Calculated properties

r²SCAN-D4//ωB97X-D3(BJ) run on the gas-phase ion-pair formation e⁻ + SiH2(py) → SiH(py)⁺ + H⁻ + e⁻, py: pyridine (remark: not checked against measurements) finished: thermodynamic energy threshold E_thr at 0 K = 8.49 eV
PBE0-D3(BJ)//ωB97X-D3(BJ) run on the gas-phase dissociative ionization e⁻ + Hf(GeH3)Cl3 → Hf(GeH3)Cl2 + Cl⁺ + 2 e⁻ (remark: not checked against measurements) finished: thermodynamic energy threshold E_thr at 0 K = 18.35 eV
r²SCAN-D4//ωB97X-D3(BJ) run on the gas-phase dissociative ionization e⁻ + AlMe2Cl → AlMe2⁺ + Cl + 2 e⁻ (remark: not checked against measurements) finished: thermodynamic energy threshold E_thr at 0 K = 11.46 eV
PBE0-D3(BJ)//ωB97X-D3(BJ) run on gas-phase dissociative ionization e⁻ + Ge(OEt)2 → Ge(OEt) + OEt⁺ (rearranged) + 2 e⁻ (remark: not checked against measurements) finished: thermodynamic energy threshold E_thr at 0 K = 10.14 eV